DFT results

Q: What does LAK + Boltzmann transport with a constant mean free path give for Cu2ScAl (space group Fm-3m) (r2SCAN structure) (remark: the same calculation in r2SCAN missed its lab check)?
A: The ordinary RH at 295 K (low-field limit, negative if electron-like) is 2.86 ×10⁻¹⁰ m³/C.

Q: What does harmonic transition-state theory on RPBE//rev-vdW-DF2 give for the reaction Rh(acac)(cod)* → Rh(acac)* + cod* on Rh(211) precovered with 11.2 H per nm² (1.78 nm² cell, acac: acetylacetonate, cod: 1,5-cyclooctadiene) (remark: a lower path may have been missed; only an estimate, as no saddle converged; may be too fast, as any rise to the separated fragments isn't counted)?
A: The log10 of the reactive sticking probability at 300 °C, assuming no blocking by the layer is -23.7.